Computed values

cubic O₃Y₂, silicon at the yttrium position, charge +2, spin 1/2, on the Y site with 6 O at a mean 2.28 Å, about C1 symmetry, nucleus: Y with 6 O at 2.21 to 2.48 Å, 2.23 Å from the atom with the most spin by r2SCAN on HSE06 geometries (remark: the isotropic part lacks core polarization) -> ⁸⁹Y Fermi contact coupling a_iso 8.39 MHz, A_dip(⁸⁹Y) (A∥ = A_iso + 2A_dip) 0.21 MHz
sapphire (Al₂O₃), complex formed by carbon at the aluminum position and yttrium at the aluminum position, charge 0, spin 1/2, about C1 symmetry, nucleus: Y with 7 O at 1.98 to 2.98 Å, part of the defect, 3.19 Å from the atom with the most spin by DD-PBE0 on HSE06 geometries (remark: the isotropic part lacks core polarization) -> ⁸⁹Y Fermi contact coupling a_iso -8.04 MHz, A_dip(⁸⁹Y) (A∥ = A_iso + 2A_dip) -0.66 MHz
zircon-type HfO₄Si, complex formed by aluminum at the silicon position and yttrium at the hafnium position, charge -1, spin 1/2, about Cs symmetry, nucleus: Y with 8 O at 2.17 to 2.40 Å, part of the defect, 2.28 Å from the atom with the most spin by HSE06 (remark: the isotropic part lacks core polarization) -> ⁸⁹Y Fermi contact coupling a_iso 4.60 MHz, A_dip(⁸⁹Y) (A∥ = A_iso + 2A_dip) 0.23 MHz